Calculated properties

[MACE-MPA-0 (machine-learned potential)] W₃Re(010) surface (Immm), film thickness 8.9 Å: surface energy = 2.99 J/m2
[PET-OMAD-S (machine-learned potential)] cadmium(001) surface (I4/mmm), film thickness 7.2 Å: surface energy = 0.86 J/m2; vs measured: Cd (phase not stated): mean surface energy 0.67 J/m² (573 K)
[MACE-MPA-0 (machine-learned potential)] FeNiB(010) surface (Ima2), film thickness 7.5 Å: surface energy = 3.04 J/m2
[r²SCAN] Al₅PAs₃Sb(010) surface (Cm), film thickness 8.1 Å: surface energy = 0.80 J/m2